DFT results

α-alumina, Ge_Al-La_Al complex, charge 0, spin 1/2, about C1 symmetry, nucleus: Ge with 6 O at 1.94 to 2.15 Å, part of the defect and with the most spin by DFT-HSE06 (remark: this charge is never the stable one; the isotropic part lacks core polarization) → a_iso(⁷³Ge) -1504 MHz, anisotropic ⁷³Ge hyperfine coupling constant b (A∥ = a + 2b) -3.33 MHz
diamond-cubic germanium, Fe_Ge, at the measured lattice, charge -2, spin 2, about D2d symmetry, nucleus: Ge with 4 Ge at 2.44 to 2.45 Å, 6.18 Å from the atom with the most spin, mean of 8 alike by DD-PBE0 on HSE06 geometries (remark: the isotropic part lacks core polarization) → a_iso(⁷³Ge) -2.80 MHz, anisotropic ⁷³Ge hyperfine coupling constant b (A∥ = a + 2b) -0.18 MHz
rutile germanium dioxide (No. 136), Tc_Ge, charge +2, spin 1/2, about D2h symmetry, nucleus: Ge with 6 O at 1.85 to 1.99 Å, 3.5 Å from the atom with the most spin, mean of 4 alike by DD-PBE0 on HSE06 geometries (remark: the isotropic part lacks core polarization) → a_iso(⁷³Ge) -3.29 MHz, anisotropic ⁷³Ge hyperfine coupling constant b (A∥ = a + 2b) -0.34 MHz
cubic yttrium oxide, Ge_Y-Hf_Y complex, charge -1, spin 1/2, on the Y site with 6 O at a mean 2.28 Å and the Y site with 6 O at a mean 2.28 Å, about C1 symmetry, nucleus: Ge with 2 O at 1.91 to 1.95 Å, part of the defect and with the most spin by r²SCAN on HSE06 geometries (remark: the isotropic part lacks core polarization) → a_iso(⁷³Ge) -58.0 MHz, anisotropic ⁷³Ge hyperfine coupling constant b (A∥ = a + 2b) -29.6 MHz
zincblende Si0.5Ge0.5 (No. 216), Ag_Si, an ordered alloy, charge -2, spin 1/2, about C1 symmetry, nucleus: Ge with 4 Si at 2.40 to 2.41 Å, 3.89 Å from the atom with the most spin by PBEsol on HSE06 geometries (remark: the isotropic part lacks core polarization) → a_iso(⁷³Ge) -12.7 MHz, anisotropic ⁷³Ge hyperfine coupling constant b (A∥ = a + 2b) -1.50 MHz
hexagonal lanthanum oxide (No. 164), Ge_La, charge 0, spin 1/2, about C3v symmetry, nucleus: Ge with 4 O at 1.89 to 1.93 Å, part of the defect and with the most spin by DFT-HSE06 (remark: this charge is never the stable one; the isotropic part lacks core polarization) → a_iso(⁷³Ge) -709 MHz, anisotropic ⁷³Ge hyperfine coupling constant b (A∥ = a + 2b) -12.6 MHz
monoclinic ZrO2 (P21/c), F on O's site next to Ge on Zr's site, charge 0, spin 1/2, on the O site with 3 Zr at a mean 2.09 Å, about C1 symmetry, nucleus: Ge with 4 O at 1.83 to 2.23 Å, part of the defect and with the most spin by DFT-HSE06 (remark: this charge is never the stable one; the isotropic part lacks core polarization) → a_iso(⁷³Ge) -1123 MHz, anisotropic ⁷³Ge hyperfine coupling constant b (A∥ = a + 2b) -14.1 MHz